## CsFe2Sb2 (Cmcm)
r²SCAN results
ρ_calc: 5.60 g/cm³
decomposition energy (negative if stable): 110 meV per atom
cohesion energy: 3.19 eV/atom
Fermi-level density of states: 0.17 per eV per atom

## Cs2SnS3 (C2/m)
r²SCAN results
ρ_calc: 3.58 g/cm³
decomposition energy (negative if stable): -33 meV per atom
cohesion energy: 3.39 eV/atom

## Ni₃Cr₂O₈ (R-3m)
r²SCAN+U results
ρ_calc: 4.97 g/cm³
decomposition energy (negative if stable): 90 meV per atom

## Ba₃SrB₈O₁₆ (P2/c)
r²SCAN+rVV10 results
ρ_calc: 3.74 g/cm³
decomposition energy (negative if stable): 25 meV per atom
cohesion energy: 6.66 eV/atom

## CeCrTaO6 (P-1)
PBE results
ρ_calc: 6.56 g/cm³
cohesion energy: 6.71 eV/atom

## K₃Bi₂Br₉ (R32)
r²SCAN+rVV10 results
ρ_calc: 3.72 g/cm³
cohesion energy: 2.81 eV/atom

## Tl3AsS3 (R3m)
r²SCAN+rVV10 results
ρ_calc: 7.05 g/cm³
decomposition energy (negative if stable): -26 meV per atom
cohesion energy: 3.16 eV/atom
measured: density = 7.1 g/cm³ (ellisite, synthetic)

## perovskite KVF₃ (Pm-3m)
r²SCAN+U results
ρ_calc: 3.45 g/cm³
decomposition energy (negative if stable): -22 meV per atom